DFT results

Formula & Case & Method & Mean bond length of fluorine atoms [angstrom] \\
\hline
ZrO2 in the tetragonal P42/nmc structure with Gd replacing 12.5% of the cations and F replacing 6.25% of the anions & stress-free, one quasi-random Zr28Gd4O60F4 cell & r2SCAN+rVV10 & 2.204 \\
polar Pca2₁ phase of HfO2 with 12.5 cat.% La and F on 6.25% of anion sites & stress-free, one quasi-random Hf28La4O60F4 cell & r2SCAN+rVV10 & 2.204 \\